## Ba2Sr2SSe3 in #47
WC results
remark: doubtful: it includes the strain energy of another functional's geometry
ΔH_mix relative to Ba4SSe3 (Pmmm) and Sr4SSe3 (Pmmm): 23.24 meV atom⁻¹